{"compound": "CsLuCdS3", "space_group": "Cmcm", "method": "SCAN", "formation energy [eV per atom]": -1.6}